Al3GaSi2O10 [Pnn2] by LMBJ -> computed band-gap energy 7.11 eV
BaCaIrAgN [Imma] by MACE-MPA-0 (machine-learned potential) -> Hill-averaged shear modulus GH 25.44 GPa, VRH-averaged elastic modulus E 65.47 GPa, maximum zone-centre vibrational frequency of the computational cell 583.7 1/cm, energy relative to the composition-weighted average of Ba2IrAgN and Ca2IrAgN in their P4/mmm forms 49.69 meV/atom, VRH Poisson's ratio 0.287, longitudinal wave speed cL in a polycrystal 3.482 km/s